{"compound": "aqueous cleavage of the Si-O bond of Si(OPO(OH)2)(OSiH3)2-OSiH3 (a cluster model of SiO2) by HF2⁻", "system": "associative attack at 1 molar etchant, with 3 more water molecules included explicitly", "method": "ωB97M-V/C-PCM//B3LYP-D4", "remark": "this method missed its lab check", "ΔGPC relative to isolated reactants (T = 25 °C) [kJ mol⁻¹]": -15.7}
{"compound": "aqueous Ge-O scission with H₃PO₄ as the etching species (Ge(OH)₂F-OSiH₃ cluster for SiGe oxide)", "system": "associative attack at 1 molar etchant, with 3 more water molecules included explicitly", "method": "ωB97M-V/C-PCM//B3LYP-D4", "remark": "this method missed its lab check", "ΔGPC relative to isolated reactants (T = 25 °C) [kJ mol⁻¹]": 24.3}
{"compound": "the aqueous cleavage of the Si-Si bond of Si(OH)-Si across the dimer of a nine-atom cage cut from Si(100) and capped with H (a cluster model of silicon) by HF2⁻", "system": "3 further explicit waters, etchant at 1 mol/L, associative path", "method": "LC-ωPBE-D3(BJ)/SMD//B3LYP-D4", "remark": "this method missed its lab check", "ΔGPC relative to isolated reactants (T = 25 °C) [kJ mol⁻¹]": -62.4}
{"compound": "reaction of HCl with the titanium silicate model compound Ti(OH)₃-OSi(OH)₃ to break the Ti–O bond under aqueous conditions", "system": "via initial addition of the incoming ligand to the metal, 1 M etchant as a preformed complex, 3 added explicit waters", "method": "PBE0-D3(BJ)/SMD//B3LYP-D4", "remark": "this method missed its lab check; includes the metal's uptake of water; the metal may hold too few waters; forms with a further bridge, which can be much lower, were left out", "ΔGPC relative to isolated reactants (T = 25 °C) [kJ mol⁻¹]": 5.7}
{"compound": "aqueous Ge(OH)₃-OGeH₃ + H₂O₂ reaction (Ge–O cleaved, etchant O–O bond preserved, GeO₂ cluster model)", "system": "associative attack at 1 molar etchant, with 3 more water molecules included explicitly", "method": "ωB97M-V/SMD//B3LYP-D4", "remark": "this method missed its lab check", "ΔGPC relative to isolated reactants (T = 25 °C) [kJ mol⁻¹]": 39.6}
{"compound": "cleavage of the Si–Ge bond by aqueous HF₂⁻ in the Si(GeH₃)(OH)₂-GeH₃ cluster model of SiGe", "system": "no further explicit waters, etchant at 1 mol/L, associative path", "method": "ωB97M-V/C-PCM//B3LYP-D4", "remark": "this method missed its lab check; with so few waters the separated reactants lie too high, so the etchant seems too reactive", "ΔGPC relative to isolated reactants (T = 25 °C) [kJ mol⁻¹]": -88.6}
{"compound": "cleavage of the Si-N bond in Si(NHSiH₃)₃-NH₂ (Si3N4 cluster model) by aqueous HF in the presence of H₃PO₄", "system": "explicit solvation by 3 extra waters, 1 molar etchant in preassociated form, associative channel", "method": "ωB97M-V/C-PCM//B3LYP-D4", "remark": "this method missed its lab check", "ΔGPC relative to isolated reactants (T = 25 °C) [kJ mol⁻¹]": -69.9}
{"compound": "aqueous SiF₃-OPO(OH)₂ + H2O reaction (Si–O cleavage, cluster model of phosphosilicate glass)", "system": "in neat water with 3 additional explicit waters, associative route", "method": "ωB97M-V/C-PCM//B3LYP-D4", "remark": "this method missed its lab check", "ΔGPC relative to isolated reactants (T = 25 °C) [kJ mol⁻¹]": -31.6}